Simulation summary

vdW-DF2 gives BaZn2Si (R3m) an average DOS within approximately ±0.2 eV of the Fermi level of 0.489 states/eV per atom and a mean Fermi velocity ⟨vF⟩ of 3.947 10⁵ m/s.

Hartree-Fock predicts that SrZnBiF (P4/nmm) (+1% biaxial strain in the (001) plane) has a mean atomic volume of 25.5 A^3/atom.

r2SCAN meta-GGA gives orthorhombic Ga2Ca2O5 (Ima2, No. 46) (remark: doubtful) a directional harmonic mean hole mass ⟨1/mh*⟩⁻¹ of 1.023 mₑ.

BEEF-vdW gives orthorhombic AuY4AsSe2 (Imma, No. 74) an average DOS within approximately ±0.4 eV of the Fermi level of 0.742 states/eV per atom.